Calculated properties

We ran HISS on the (110) facet of HfMnIrRh in F-43m, No. 216 (film thickness 6.6 Å) and found that its work function φ is 4.32 eV. When the (100) facet of SrAu2Sn2 in P21/m, No. 11 (film thickness 9.5 Å) is calculated with DFT-HSE06, the work function φ is 3.91 eV. We ran DFT-HSE06 on a (110) film of Sr2Ir (about 8 Å thick, with Pt for the outermost Ir) and found that its work function φ is 2.70 eV. We ran DFT-r2SCAN on a sheet of WReS3Se in Cm (3 layers) (remark: doubtful) and found that its work function φ is 4.10 eV. When the (11-20) facet of BaRhCu2 in R-3m, No. 166 (film thickness 4.3 Å) is calculated with DFT-HSE06 (remark: doubtful), the work function φ is 3.30 eV. We ran HSE03 on the (110) facet of Hf2Zr2NbN5 in I4mm, No. 107 (film thickness 4.5 Å) and found that its work function φ is 2.81 eV. We ran WC on the (11-20) facet of Ge2Te3 in R-3m, No. 166 (film thickness 8.1 Å) and found that its work function φ is 4.78 eV. When the (100) facet of TiNiGe2 in P4/nmm, No. 129 (film thickness 7.4 Å) is calculated with DFT-r2SCAN, the work function φ is 4.43 eV. We ran DFT-HSE06 on the (11-20) facet of Ti4ZnGeC2 in P-6m2, No. 187 (film thickness 4.6 Å) and found that its work function φ is 3.42 eV. When the (001) facet of LiUN2 in I41/amd, No. 141 (film thickness 13.8 Å) is calculated with PBEsol+SOC (remark: doubtful), the work function φ is 1.95 eV. We ran DFT-r2SCAN on the (010) facet of Ti6TaIn5 in Cmmm, No. 65 (film thickness 6.6 Å) and found that its work function φ is 4.37 eV. We ran r2SCAN+D3(BJ) on the (010) facet of La8AuZn2 in C2/m, No. 12 (film thickness 7.8 Å) and found that its work function φ is 3.04 eV. When the (010) facet of CoAsS in Pmn21, No. 31 (film thickness 4.5 Å) is calculated with DFT-PBEsol (remark: doubtful), the work function φ is 4.71 eV. We ran DFT-PBEsol on the (010) facet of Au3Sn2Sb in C2/c, No. 15 (film thickness 8.5 Å) and found that its work function φ is 4.52 eV. When the (100) facet of ThP2S6 in P42/m, No. 84 (film thickness 13.9 Å) is calculated with HISS, the work function φ is 5.85 eV. When the (0001) facet of Nb4W3 in R-3m, No. 166 (film thickness 6.5 Å) is calculated with DFT-r2SCAN, the work function φ is 4.10 eV. We ran HISS on the (110) facet of L21 TiCu2Al (film thickness 4.2 Å) and found that its work function φ is 4.18 eV. We ran BEEF-vdW on the (10-10) facet of MgCu5 in R32, No. 155 (film thickness 6.5 Å) and found that its work function φ is 4.10 eV. When the (101) surface of Zr2Nb2Pd in I4/mmm (13.1 Å film) is calculated with DFT-PBEsol, the work function φ is 3.35 eV. We ran HSE12s on the (111) facet of Sc2Ir6B in Fm-3m, No. 225 (film thickness 13.8 Å) and found that its work function φ is 5.16 eV. When the (010) facet of BaPd2SnSb in P21/m, No. 11 (film thickness 7.0 Å) is calculated with r2SCAN+SOC, the work function φ is 3.56 eV. When the (100) facet of RuRh8 in I4/mmm, No. 139 (film thickness 16.0 Å) is calculated with DFT-r2SCAN, the work function φ is 4.48 eV. We ran optB88-vdW on the (11-20) facet of TaW2MoP4 in P-6m2, No. 187 (film thickness 4.8 Å) and found that its work function φ is 4.81 eV. When the (010) facet of Sc4CP2 in Pbam, No. 55 (film thickness 5.2 Å) is calculated with r2SCAN+D3(BJ), the work function φ is 3.00 eV.